Simulation summary

Calculations on 4H-SnS2 in P63mc with LAK (remark: doubtful: it includes the strain energy of another functional's geometry) yield an energy difference ΔE with respect to the Fd-3m phase of 4.67 meV per atom.
Calculations on beta-silicon nitride in P63/m with AM05 yield an energy difference ΔE with respect to the Fd-3m phase of -74.45 meV per atom.